Computed values

Compound	Symmetry	Functional	Calculated smallest direct gap [eV]
Sc3Si6N11	P4bm	r2SCANh	3.742